Calculated properties

crystal & space group & case & functional & remark & isotropic component of the aluminum-27 hyperfine interaction [MHz] & ²⁷Al dipolar hyperfine coupling b (A$_∥$ = a$_{iso}$ + 2b) [MHz] \\
\hline
wurtzite aluminum nitride & - & substitutional Ga impurity at the Al site neighboring a substitutional Hf impurity at the Al site, charge 0, spin 1/2, about C1 symmetry, nucleus: Al with 4 N at 1.87 to 1.90 Å, 5.34 Å from the atom with the most spin & DD-PBE0 on HSE06 geometries & the isotropic part lacks core polarization & 24.5 & 1.20 \\
α-Al2O3 & R-3c & Ga on Al's site next to N on O's site, charge 0, spin 1/2, about C1 symmetry, nucleus: Al with 5 O at 1.84 to 2.02 Å and 1 N at 2.01 Å, 2.01 Å from the atom with the most spin & PBEsol on HSE06 geometries & the isotropic part lacks core polarization & 6.27 & 3.56 \\